formula & symmetry & theory & volume [Å³/atom] \\
\hline
HfTi2S6 & C2/m & r²SCAN+D3(BJ) & 20.1 \\